First-principles data

Crystal  Space group  System  Functional  Workfunction [eV]
orthorhombic Y2Ir2Al  No. 71  (001) slab  DFT (r2SCAN)  2.6
Heusler ScAu2Al  -  (211) slab  DFT (r2SCAN)  4.0